First-principles data

Calculations on the copper chromium sulfide Cu2CrS4 (#121) with rev-vdW-DF2 yield a volume of 19.3 Å³ per atom. Calculations on CSe2 (#64) with rVV10 yield a volume of 27.5 Å³ per atom. With rVV10, we obtain for C6H5N3OTe (#4) (P = 6 GPa) a volume of 9.2 Å³ per atom. Calculations on the aluminum lead niobium oxide AlPb2NbO6 (#38) with MACE-MPA-0 (machine-learned potential) yield a volume of 13.0 Å³ per atom. Calculations on the potassium calcium mercury antimonide KCaHgSb (#215) with PET-OMat-S+D3(BJ) (machine-learned potential) yield a volume of 30.1 Å³ per atom. Calculations on Ti8C2N3 (C2/m) (+1.5% biaxial strain in the (001) plane) with r2SCAN yield a volume of 12.1 Å³ per atom. Calculations on C8H6N2O2Se4 (#2) with optB88-vdW yield a volume of 12.8 Å³ per atom. With r2SCAN, we obtain for Hf4BO3 (#221) a volume of 12.0 Å³ per atom. Calculations on Ga2AlPAs2 (P3m1) with r2SCAN yield a volume of 21.9 Å³ per atom. Calculations on Si4Ge3Sn (#25) (+4.5% (010) biaxial strain) with LDA yield a volume of 23.6 Å³ per atom. Calculations on the chromium tantalum niobium carbide Cr2TaNbC4 (#10) with r2SCAN+rVV10 yield a volume of 10.1 Å³ per atom. Calculations on C10H6As4O4 (Fmmm) with r2SCAN+D3(BJ) yield a volume of 14.6 Å³ per atom. Calculations on Cu2HgSiSeTe3 (#8) (+2% (100) biaxial strain) with r2SCAN yield a volume of 27.3 Å³ per atom. With HSE06, we obtain for SrCaSnGeSe4 (#10) a volume of 27.2 Å³ per atom. Calculations on Ba4PTe2Br (#139) with HSE06 yield a volume of 40.9 Å³ per atom. Calculations on As4Te5 (P21/m) with optPBE-vdW yield a volume of 34.7 Å³ per atom.